When single Cu atom on suspended single-layer 1T-HfS₂ with one V_S in the top face (at the transition state for passing through) is calculated with r²SCAN+rVV10 (remark: the spin state depends on the k-mesh), the Cu magnetic moment (Hirshfeld) is 0.00 μ_B and the N↑ − N↓ is 1 μ_B. When Rh_Cu at the 60° 1/2⟨110⟩ dislocation in Cu in Fm3̄m (Burgers vector 1/2⟨110⟩, line along ⟨110⟩, glide plane (111), one defect per 7.6 Å of line) is calculated with GGA-PBEsol, the Rh nearest-neighbour distance at the dislocation core is 2.49 Å, the Loewdin partial charge of the rhodium atom at the dislocation core is -0.40 e, the separation between the most favourable binding site and the centre of the dislocation core is 3.5 Å and the ΔV/V (Voronoi) of its most favorable site in the clean core is 5.9 %. We ran HSE06 on a Hf atom (bonded to 7 O at 2.05 to 2.37 Å; 1.4 Å into the amorphous HfO2 from the interface) in a stack of a-HfO₂/a-In₃GaZn₂O₈ stack (remark: one small model of the interface) and found that its ground-state IAO charge of Hf is 1.57 e. We ran r²SCAN+rVV10 on the band of the Si-H stretch of SiH bonded to three Si (2 modes per cell) at the reacting site after the step H* + H* → H2(g) (with one atom from each of two neighbouring top atoms that aren't dimerised (SiH-H and SiH-H); each site atom also has an outer H) on Si(001)-(2×1) surface covered with adsorbed hydrogen (2.4 nm² cell) (remark: the product may have lower forms) and found that its mean bond distance of the stretching bonds is 1.493 Å and its bond-projected interatomic force constant in Cartesian coordinates is 16.1 eV/Å². When a single gas-phase pair of neutral Ru and Os atoms (lowest electronic state found, relative to the separate atoms) is calculated with scalar-relativistic Hartree-Fock (remark: not checked against measurements), the interatomic potential at 0.9 Å is 395.4 eV and the interatomic potential at 1 Å is 236.3 eV. We ran GGA-PBEsol on the Σ5 (210)[001] symmetric tilt CSL boundary in L1₂ Al₃Sc with Sc substituted by Mg (one solute atom per 1.12 nm²) (remark: not checked against measurements) and found that its segregation energy at the most stable site, relative to a substitutional site in bulk Al₃Sc (negative = favorable segregation) is -0.52 eV. When the pre-reactive complex for gas-phase ligand exchange between IrF₆ and TiCl₄ to form IrClF₅ and TiCl₃F (quartet) is calculated with PW6B95-D3(BJ)//ωB97X-D3(BJ) (remark: not checked against measurements; strong spin-orbit coupling is left out), the H − H(separated reactants) at 298 K is -37.3 kJ mol⁻¹. When the reaction Ge (second layer) + Si (top layer) → Ge (top layer) + Si (second layer) (direct exchange between the top two layers; the two bonded atoms swap places directly, with no adatom or vacancy to help) on clean Si(001)-(2×1) (2.36 nm² cell) is calculated with rev-vdW-DF2//r²SCAN+rVV10 (remark: not checked against measurements; a bare dimer is flat rather than buckled in some state), the forward activation energy is 1.34 eV and the activation energy of the reverse reaction is 1.54 eV. We ran HSE06 on interstitial H in amorphous In-Ga oxide (In:Ga = 1:5) (Fermi level at the conduction band minimum, against ½H2) (remark: a learned potential made the glass; not checked against measurements) and found that its standard deviation of the defect formation energy across sites (q = +1) is 0.29 eV and its σ(E_form) over sites (q = -1, hydride only at q = -1) is 0.26 eV. We ran B3LYP-D4/C-PCM on the first intermediate in the aqueous cleavage of the Ga-O bond of Ga(OH)2(H2O)-OGa(OH)2(H2O) (a cluster model of Ga2O3) by two HF (3 further explicit waters, etchant at 1 mol/L, its parts already together, a path on which the metal first binds the new group; at this point: with the bond whole and a new group other than water on the metal) and found that its Ga-O bond distance (bond to the leaving group) is 1.895 Å, its new Ga–F bond length is 1.826 Å and its bond angle between the newly attached and departing groups is 122 deg. We ran PBE0-D3(BJ) on gaseous Ta(nPr)F4 and found that its molecular dipole moment is 2.16 D, its highest occupied molecular orbital eigenvalue, ε_HOMO is -8.75 eV, its theoretical energy difference between the LUMO and the HOMO is 6.58 eV, its ZPE is 267.5 kJ mol⁻¹, its S° at T = 298 K is 442 J/(mol K) and its calculated harmonic wavenumber of the strongest IR absorption band is 649 cm^-1. We ran transition-state theory on optB88-vdW//r²SCAN+rVV10 on the reaction [C2H5O]* + HfCl4 → Cl* + [C2H5O]HfCl3* at a full inhibitor layer of ethanol (bound by EtOH → C2H5O* + ½ H2; 5.7 per nm²), less one molecule per cell, on bare Ru(0001) slab (1.57 nm² cell, gas at 10 Pa) (remark: not checked against measurements; an unconfirmed saddle; the separated products may be too high; with estimated vibrations) and found that its lg(r_net / s⁻¹) per site, competing pathways excluded, T = 150 °C is 4.1, its lg(r_net / s⁻¹) per site, competing pathways excluded, T = 250 °C is 3.8 and its lg(r_net / s⁻¹) per site, competing pathways excluded, T = 350 °C is 3.4. We ran LAK on r²SCAN geometries on an O atom (neighbours Ga at 1.96 Å (which has 4 O), Ga at 1.96 Å (5 O), Ga at 2.01 Å (5 O), Ga at 2.12 Å (4 O); 2.38 Å from the defect) at an O vacancy (charge +1; the missing O was bonded to 2 Ga and 1 Zn; nearest metals Ga at 1.6 Å, Ga at 1.7 Å, Zn at 2.2 Å, Ga at 2.9 Å and Ga at 3.2 Å) in amorphous gallium zinc oxide with an atomic Ga:Zn ratio of 5:1 (remark: a learned potential made the glass; this form is never the stable one in HSE06) and found that its s-projected atomic spin population (PAW sphere) is 0.017 electrons and its p-orbital spin population in the atom's PAW sphere is 0.110 electrons. We ran r²SCAN on an O atom (bonded to 2 Ga and 1 Zn; 3.47 Å from the defect) at an O vacancy holding one H (charge -1; as H on metal; the missing O was bonded to 3 Ga; nearest metals Ga at 1.8 Å, Ga at 2.2 Å, Ga at 2.4 Å, Ga at 2.8 Å and Zn at 3.2 Å) in a-In–Ga–Zn–O with cation ratio In:Ga:Zn = 1:4:1 (remark: such values missed their lab check; a learned potential made the glass; it may ionize in a larger cell; metals trap two of the electrons, and in HSE06 such forms are almost never as stable as charge +1) and found that its nuclear quadrupole coupling constant C_Q of ¹⁷O is 5.06 MHz and its EFG tensor asymmetry is 0.58. We ran harmonic transition-state theory on rev-vdW-DF2 on the reaction AlH3(N(CH3)3)* → AlH3* + N(CH3)3* on Mo(110) precovered with 10.7 F per nm² (1.12 nm² cell) (remark: this method missed its lab check on clean surfaces' barriers; the layer has a lower arrangement that the search missed; the barrier may be too high, as the path starts above the reactants' lowest state; the layer rearranges into a higher form than its reference, and a lower one may exist; only an estimate, as no saddle converged; may be too fast, as any rise to the separated fragments isn't counted) and found that its log10 of the reactive sticking coefficient at 300 °C, neglecting site blocking by the layer is 0.0. We ran r²SCAN+rVV10 on the reaction O-[C3H9Si]* + GaMe3 → O-GaMe2* + [C3H9Si]Me (GaMe3 = trimethylgallium) at a full inhibitor layer of (dimethylamino)trimethylsilane (bound by SiMe3(NMe2) + H* → SiC3H9* + C2H7N; 2.7 per nm²) on a-Al₂O₃ (7.2 OH/nm²) (1.11 nm² cell) (remark: not checked against measurements; one patch of a glass that a learned potential made; the slab has a lower form) and found that its TS energy relative to separated reactants is 1.18 eV, its Ea from the adsorbed state is 1.78 eV, its ΔE, separated reactants → adsorbed products is -0.15 eV and its net reaction energy with reactants and products at infinite separation is 0.38 eV.